Computed values

| Crystal | Space group | Case | Theory | Remark | Result |
|---|---|---|---|---|---|
| Y8Ru | P-62m | neutral Ru interstitial, 27-atom cell | HSE06 | - | density of electronic states g(E) within roughly 0.4 eV on either side of the Fermi level 0.902 states/eV per atom |
| Au2CuSn | R3m | - | PBEsol | - | density of electronic states g(E) within roughly 0.4 eV on either side of the Fermi level 0.338 states/eV per atom |
| CeSeH | P63/mmc | - | PBEsol+SOC | - | highest spin moment of any atom 0.833 μ_B; max. abs. orbital moment on a single atom 0.784 μ_B |
| Ag9Cu | Pmmm | - | r2SCAN+D3(BJ)-ATM | doubtful: it includes the strain energy of another functional's geometry | enthalpy of formation 0.04 eV/atom |
| (101̄0)-oriented SrSiV₂O₈ surface | P3̄, #147 | 9.2 Å thick | HISS | doubtful: it includes the strain energy of another functional's geometry | γ_surf 0.71 J m⁻² |
| ZrRhCuSi2 | I-4m2 | - | PBEsol | - | bulk modulus B 182 GPa |
| V3Cr3Mn2 | Pmmm | Co substituting for Cr (next to 2 Cr and 6 V), 1 in 12 | PBEsol | - | ΔE_sub 0.17 eV |
| Cu5Al4 | I4/mmm | - | WC | - | density of electronic states g(E) within roughly 0.4 eV on either side of the Fermi level 0.307 states/eV per atom |
| (010)-oriented YHOSe surface | P2₁/m, #11 | 17.8 Å thick | LDA | - | conduction band minimum below the vacuum level 2.78 eV |
| Co2HfSi2 | I4/mmm | Sr substituting for Hf, 1 in 5 | HSE12s | - | density of electronic states g(E) within roughly 0.4 eV on either side of the Fermi level 0.262 states/eV per atom |
| beta-magnesium molybdate | - | P incorporated on the Mg sublattice (P(Mg)) (site 1 of 2), dopant: P, 25% | TASK | doubtful: differences from other cells or methods may come from unequal k-meshes, smearings or other settings | highest spin moment of any atom 0.810 μ_B |
| MgAu6In | P-6m2 | neutral Au vacancy (site 2 of 2), 24-atom cell | r2SCAN | doubtful | density of electronic states g(E) within roughly 0.4 eV on either side of the Fermi level 0.331 states/eV per atom |